Compound	Symmetry	System	Method	Remark	Result
YIn2Sc2N5	R3m, No. 160	-	r2SCAN	without LO-TO splitting	highest-frequency Γ mode without LO–TO splitting 621 cm-1
Sb3AlNAs3	Cm, No. 8	-	PBEsol	without LO-TO splitting	highest-frequency Γ mode without LO–TO splitting 661 cm-1
IrNaSSe	R3m, No. 160	-	vdW-DF2	-	m_h* (harmonic average over directions) 1.001 m₀
Sc2La2Ge2N	I4/mmm, No. 139	-	LDA (VWN)	-	DOS within ~0.2 eV of E_F 0.866 states/eV per atom
KCs2OI	P4/mmm, No. 123	-	PBEsol+D4	-	bulk modulus 19 GPa
B2 InPd	-	+1.6% uniaxial strain along [110]	PBEsol	-	DOS within ~0.2 eV of E_F 0.349 states/eV per atom; avg. Fermi velocity v_F 9.986 10⁵ m/s; ΔE vs. the undeformed cell 1.032 meV/atom; uniaxial stress (tension positive) 1.635 GPa
Hg2MgCl6	C2/m, No. 12	-	LDA	-	ΔE_f -1.19 eV atom⁻¹
SnRuLu	P4/nmm, No. 129	on the lattice of LaRuSn	HSE06	-	calculated band-gap energy 0.00 eV